{"compound": "LiSbSe₂", "space_group": "P4/nmm", "method": "PBE+D3", "ΔHf [eV/atom]": -0.65}
{"compound": "Nb₆C₅N", "space_group": "P3̄1m", "method": "PBEsol", "ΔHf [eV/atom]": -0.69}